With ωB97M-V//r²SCAN+rVV10, we obtain for the etch step (*C)2(*CH)CH + F2(g) → (*C)(*CH)CHF + *CF (F2 breaking the C-C back bond) on diamond(100)-(2×1), with one H on each dimer atom (1.01 nm² cell) (remark: not checked against measurements; other bonds change too) a product energy with respect to the separated reactants of 0.68 eV.

With binary-encounter-Bethe (BEB) theory on Hartree-Fock orbitals with an ωB97M-V threshold, we obtain for gaseous La(vinyl)3 (name: trivinyllanthanum) (remark: not checked against measurements) a maximum total electron-impact ionization cross section of 20.5 Å² and a peak position of the electron-impact ionization cross section of 69 eV.

With r²SCAN+rVV10, we obtain for a Cl atom (bonded to Ta, and to 2 Co of the surface; one of 2 alike) of intact adsorbed TaCl5 on bare Co(0001) (coverage 1.19 per nm²) a bond distance R(Cl–Ta) of 2.57 Å, a shortest Cl(adsorbate)–Co(surface) bond length of 2.40 Å, a length of the longest bond from chlorine to surface cobalt of 2.42 Å and a height relative to the topmost heavy atom of the surface before adsorption of 2.2 Å.

With optB88-vdW//rev-vdW-DF2, we obtain for the reaction N2* → 2 N* on Al-terminated D023-ZrAl3(110) (remark: the same calculation in rev-vdW-DF2 missed its lab check) an Ea from the adsorbed reactant of 0.23 eV and a transition-state level on the energy profile, with the gas-phase reactant as zero of -0.57 eV.

With HSE, we obtain for the Li(In) defect in ordered In0.25Al0.75P [P-43m, No. 215] (alloy with ordered site occupancies) a ZPL of the conduction-band-to-defect transition (initial charge state -1) of 1.53 eV, a dFC (electron capture, initial charge state -1) of 0.41 eV, an average phonon energy for electron capture in charge state -1 of 38 meV, a lower limit on the Huang–Rhys factor for electron capture by a center of charge -1 of 10.8, a classical electron capture barrier for charge state -1 of 0.76 eV and a vertical emission energy for radiative electron capture by the -1 state of 1.12 eV.

Calculations on a Ga atom (bonded to 4 O; 2.97 Å from the defect) at interstitial H (charge -1; as H on metal; nearest metals Ga at 1.6 Å, Zn at 2.4 Å, Ga at 2.8 Å, Zn at 2.9 Å and Ga at 3.0 Å) in amorphous indium gallium zinc oxide with an atomic ratio of In:Ga:Zn = 1:4:1 with HSE06 on r²SCAN geometries (remark: such values missed their lab check; a learned potential made the glass; usually not the lowest form at this charge; the sign means little, as η is near 1) yield a ⁷¹Ga quadrupole coupling constant (C_Q) of 13.4 MHz.

With r²SCAN+rVV10, we obtain for one triplet O2 molecule in Ta2O5 glass (static, min.-energy site, 1 cell, d(center–nearest atom) = 2.25 Å in pristine glass, min. contact d(O···O) = 2.41 Å) (remark: a learned potential made the glass; the search can miss sites where the gas takes an electron or reacts) a maximum guest harmonic frequency in the frozen-host approximation of 1640 cm^-1, a 2nd highest harmonic frequency from the guest-only partial Hessian of 240 cm^-1, a harmonic vibrational frequency of the guest's 3rd highest mode with the glass atoms frozen of 230 cm^-1, a 4th highest harmonic frequency of the guest (host atoms fixed) of 200 cm^-1, a 5th highest harmonic frequency of the guest (host atoms fixed) of 150 cm^-1 and a 6th highest harmonic frequency of the guest (host atoms fixed) of 60 cm^-1.

With r²SCAN+rVV10, we obtain for the ligand transfer F* + BCl3 → Cl* + BFCl2, which hands Cl to a top Al atom (originally bonded to 5 F; already with 1 Cl in place of as many F) on α-AlF3(01-12), five-coordinated site (surface area of 1.92 nm² per cell) (remark: other bonds change too; the ligand ends on another atom) a Cl-Al distance after reaction between the atoms meant to be bonded of 3.67 Å.

With HSE, we obtain for the Mg(Al)-C(N) complex in aluminum nitride (charge 0, spin 1, about Cs symmetry, nucleus: Al with 3 N at 1.85 to 1.88 Å and 1 C at 2.01 Å, 2.01 Å from the atom with the most spin, mean of 2 alike) (remark: the ground state is unsure; the isotropic part lacks core polarization) a ²⁷Al Fermi contact coupling A_iso of -5.24 MHz and a b(²⁷Al) = (A∥ − A_iso)/2 of 7.17 MHz.

With ωB97M-V/SMD//B3LYP-D4, we obtain for the HCl-assisted H2O2 oxidation of the Si-Si bond of the Si model cluster SiHF2-SiH3 in aqueous solution (multi-step oxidation pathway, 3 extra explicit waters, 1 mol L⁻¹ pre-associated etchant) (remark: this method missed its lab check) a Gibbs free energy barrier at 25 °C (largest rise from the reactants or any preceding minimum) of 77.0 kJ/mol and a log10 of the pseudo-first-order Eyring rate constant per bond in s⁻¹ at 25 °C and 1 mol/L preassociated etchant of -0.7.

With RPBE on r²SCAN geometries, we obtain for Mn on Al's site in RhAl [Pm-3m] (remark: not checked against measurements) a defect formation energy of dissolved Mn, chemical potentials fixed by bulk Mn and bulk Al of 1.15 eV.

With ωB97M-V//ωB97X-D3(BJ), we obtain for the reactant adduct in the vapor-phase protolysis step Mo(OH)3Cl2 + H2O → Mo(OH)4Cl + HCl (multiplicity = 2) (remark: not checked against measurements) an enthalpy relative to the separated reactants at 298 K of -54.1 kJ/mol.

With r²SCAN, we obtain for interfacial Mg in the Mo(110)/N-TaN(0001) coincidence interface (N-terminated TaN, WC structure type) (solute replacing the most compressed Mo atom, one per 1.05 nm², 15:14 surface-cell coincidence, 0.4° rotation, strain on TaN 1.4% and -0.7%) (remark: not checked against measurements; an idealized interface, with no sites tried inside the TaN) a solute segregation energy, referenced to a substitutional site in bulk Mo (negative values favour segregation) of -0.67 eV.

Calculations on Ti_5 cluster adsorbed on Rh(111) (most stable flat-lying geometry) with GGA-PBEsol yield a smallest Ti-Ti separation within the cluster of 3.06 Å, a shortest adsorbate–Rh(surface) distance of 2.16 Å, a net Bader charge of the cluster of 4.63 e, a net Hirshfeld spin moment of the cluster of 0.0 μ_B and an energy to detach the cluster from the support with its shape held frozen (positive if bound) of 24.51 eV.

Calculations on the reaction O-Ni(EtCp)* + H2O → O-Ni(OH)* + EtCpH (co-reactant's ligand exchange; following O-H* + Ni(EtCp)2 → O-Ni(EtCp)* + EtCpH; the grafted Ni is bonded to one O and one OH of the surface) on α-cristobalite SiO2(101) with 4.9 single Si-OH groups per nm² (A = 1.63 nm² per surface cell) with r²SCAN+rVV10 (remark: this method missed its lab check on barriers; a lower path may exist) yield an Ea from the adsorbed state of 1.17 eV, an ETS − E(separated reactants) of 0.32 eV, a reverse barrier height with respect to the products in their adsorbed state of 0.34 eV and an overall kinetic barrier for reaction and desorption (largest cumulative climb between any state and a later one) of 1.75 eV.

Calculations on C on O's site near the interface of amorphous SiO2 on amorphous InGaZnO4 (2.5 Å into the amorphous InGaZnO4 from interface 2) with r²SCAN (remark: one site in one model; a metastable level in HSE06; the glass itself may hold the carrier; includes a wider rearrangement of the stack; an unsure charge correction; the same calculation in HSE06 missed its lab check) yield a +5/+4 CTL referenced to the VBM of amorphous InGaZnO4 of 0.00 eV.

Calculations on the Te(As) defect in cubic boron arsenide [F-43m, No. 216] with HSE (remark: a further charge may be stable; this method missed its lab check) yield a most positive thermodynamically stable charge state of 1 e and a lowest thermodynamically stable charge state of 0.00 e.

Calculations on the Pd(i) defect in ordered Hf0.5Zr0.5O2 [P-1, No. 2] (alloy with ordered site occupancies) with r²SCAN with HSE06 band edges (remark: a lower state may be missing; a charge may not be stable; the carriers may be the host's own) yield a lowest thermodynamically stable charge state of -3 e.

With r²SCAN-D4/SMD//B3LYP-D4, we obtain for Ge–O bond cleavage in Ge(OH)-OGeOH (a cluster model of GeO) by HCl in aqueous solution (3 extra explicit H2O, [preassociated etchant] = 1 M, associative mechanism) (remark: this method missed its lab check; the change with temperature is unreliable) a log10 of the pseudo-first-order Eyring rate constant per bond in s⁻¹ at 80 °C and 1 mol/L preassociated etchant of 8.9.

Calculations on CHOH(a) → COH(a) + H(a) on the Al-terminated (100) face of NiAl with optB88-vdW//rev-vdW-DF2 (remark: not checked against measurements) yield a reaction energy at infinite separation of the adsorbed species of 0.36 eV.

With HSE, we obtain for Cd on Ga's site next to Mg on Ga's site in zinc-blende GaP [F-43m] (charge -1, spin 1/2, about Cs symmetry, nucleus: P with 4 Ga at 2.35 to 2.37 Å, 3.75 Å from the atom with the most spin, mean of 2 alike) (remark: the isotropic part lacks core polarization) a ³¹P HFC Axx (principal value of smallest magnitude) of 0.22 MHz, a ³¹P hyperfine parameter Ayy (principal value of intermediate magnitude) of 0.36 MHz and a largest-magnitude principal value of the ³¹P hyperfine tensor of 28.4 MHz.

Calculations on a surface Zr atom (bonded to 6 O; 1.8 Å below the adsorbate-free surface's top heavy atom) beside intact adsorbed Ti(NMe2)4 on ZrO2(-111) (monoclinic, hydroxylated, bridging OH at 4.5 nm⁻²) (θ = 0.75 nm⁻²) with r²SCAN+rVV10 (remark: a bond of the surface opens) yield a min. Zr-O bond distance of 2.06 Å and a longest Zr-O bond distance of 2.17 Å.

Calculations on the Os(Si) defect in beta-silicon nitride [P6_3/m, No. 176] (charge +2, spin 1, about Cs symmetry, nucleus: Si with 4 N at 1.71 to 1.79 Å, 3.1 Å from the atom with the most spin, mean of 2 alike) with PBEsol on HSE06 geometries (remark: the ground state is unsure) yield a Voronoi atomic spin population ρ of 0.013 electrons.

With harmonic transition-state theory on optB88-vdW//rev-vdW-DF2, we obtain for the elementary step MoH2(ads) + H(ads) → MoH(ads) + H2(ads) on the Si-terminated (110) surface of Mo5Si3 (remark: the same calculation in rev-vdW-DF2 missed its lab check on barriers; a much lower path may exist) a common logarithm of the rate constant of the forward reaction in s⁻¹ per site, at 200 °C and unit coverages of -8.2, a common logarithm of the rate constant of the forward reaction in s⁻¹ per site, at 300 °C and unit coverages of -4.5, a common logarithm of the rate constant of the forward reaction in s⁻¹ per site, at 400 °C and unit coverages of -1.9 and a lg(k_rev/s⁻¹) at 300 °C, site-normalised, unit coverages of 0.0.

With harmonic transition-state theory on r²SCAN+rVV10//rev-vdW-DF2, we obtain for Si2Cl6* → SiCl2SiCl3* + Cl* on the Si-terminated NiSi2(111) surface with 5.2 CO/nm² preadsorbed (in-plane cell area 1.15 nm²) (remark: the same calculation in rev-vdW-DF2 missed its lab check on clean surfaces' barriers; the surface itself rearranges; may be too fast, as any rise to the separated fragments isn't counted) a log10 of the forward rate coefficient in s⁻¹ at 200 °C of 0.7, a log10 of the forward rate coefficient in s⁻¹ at 300 °C of 2.6, a log10 of the forward rate coefficient in s⁻¹ at 400 °C of 4.0 and a log10 of the reactive sticking probability at 300 °C, assuming no blocking by the layer of -9.0.

Calculations on an N vacancy near the interface of pseudomorphic Al0.5Ga0.5N on GaN(0001) (6.1 Å into the Al0.5Ga0.5N from interface 1, the Ga face, (0001), of GaN against Al0.5Ga0.5N, at a site bonded to 2 Al + 2 Ga) with HSE (remark: one site in one model; a metastable level; this method missed its lab check) yield a defect level above the GaN VBM for a change of charge from +2 to +1 with atoms frozen in the initial-state geometry of 1.58 eV, a reorganisation energy released in charge state +1 after vertical charge transition from +2 of 1.06 eV and a ΔQ (+2/+1) of 3.7 amu^½ Å.

Calculations on one additional Rh atom in an amorphous borosilicate network with four B atoms per 15 Si atoms (q = +1, cell-to-cell mean) with r²SCAN (remark: the glass is a bond-switching model) yield a Bader charge of Rh at the highest-energy point of the migration path of 0.79 e, a net spin moment at the transition state of migration of 2 μ_B, a Rh nearest-neighbor distance at the top of the migration barrier of 2.29 Å and a deformation energy of the glass at the diffusion transition state of 0.45 eV.

With LAK on r²SCAN geometries, we obtain for an In atom (bonded to 4 O; to 5 O without the defect; 2.39 Å from the defect) at an O vacancy (charge +2; the missing O was bonded to 1 In and 3 Zn; nearest metals Zn at 2.4 Å, In at 2.4 Å, Zn at 2.5 Å, Zn at 2.7 Å and Zn at 2.9 Å) in amorphous oxide of In and Zn in the atomic ratio 1:3 (remark: such values missed their lab check, which had only other elements; a learned potential made the glass; the sign means little, as η is near 1) a ¹¹⁵In NQCC (C_Q) of 232 MHz.

With PBE0-D3(BJ)//ωB97X-D3(BJ), we obtain for the gas-phase dissociative ionization e⁻ + Co(CO)2(NO)(NMe3) → Co(CO)2(NMe3) + NO⁺ + 2 e⁻ (remark: not checked against measurements) a 0 K thermochemical threshold energy of 11.59 eV.

Calculations on the Li(Ga)-F(N) complex in gallium nitride (charge 0, Cs symmetry, local vibrational mode: the 2nd highest of 6, mostly of atoms other than the defect's Li and F) with r²SCAN (remark: may lie within the host's longitudinal optical band) yield a modal KE fraction (N neighbour, 1.97 Å from defect Li) of 0.40, a fraction of the mode's kinetic energy on an N atom 1.96 Å from the defect's Li (larger fraction of 2 such atoms) of 0.09, a fractional contribution to the mode's kinetic energy from the smaller contributor of 2 nitrogen atoms 1.96 Å from the defect's lithium of 0.09 and a mode KE fraction on one nearby Ga of 0.03.

With r²SCAN, we obtain for Zn-doped polar orthorhombic Hf0.5Zr0.5O2 (Pca2₁) with Zn on 3.12% of cation sites and charge-compensating vacancies on 1.56% of O sites (εxx = εyy = 0% referred to the polar phase's (111) plane, this phase's own lowest-energy orientation, one SQS realization, Zr16Hf15ZnO63) (remark: not checked against measurements) a relative energy (polar Pca2_1 film = 0) of 0.0 meV per formula unit.

Calculations on a Ti atom (in C6H16N2Ti; bonded to 2 N, and to 2 O of the surface) of the adsorbed product of the step O-H* + O-Ti(NEtMe)3* → (O)2Ti(NEtMe)2* + HNEtMe (earlier: Ti(NEtMe)4 binds at O-H and loses NEtMe as HNEtMe) on hydroxylated anatase TiO2(001) slab with 4.7 terminally bound OH per nm² of surface (θ = 0.78 nm⁻²) with PBEsol ΔSCF on r²SCAN+rVV10 geometries (remark: its lab check passed, but had no case like this; the real surface's full reconstruction is left out; the product may have lower forms; less sure for a transition metal in a compound) yield a Ti 2p3/2 core-level shift with respect to the substrate line of -1.52 eV.